Simulation summary

amorphous oxide of Ga and Zn in the atomic ratio 2:1, O atom (bonded to 2 Ga and 1 Zn; 3.11 Å from the defect) at interstitial H (charge +1; as a hydroxyl; nearest metals Zn at 2.3 Å, Ga at 2.4 Å, Zn at 2.8 Å, Ga at 3.0 Å and Ga at 3.1 Å) by DFT-r2SCAN (remark: not checked against measurements; a learned potential made the glass; without the cell's charged background, about 0.2 eV higher per unit of positive charge; with the core hole its sign may differ) => initial-state contribution to the O 1s binding energy shift from the average over O atoms in the defect-free film 0.12 eV, initial-state oxygen 1s core-electron binding energy minus that of the same atom without the defect 0.01 eV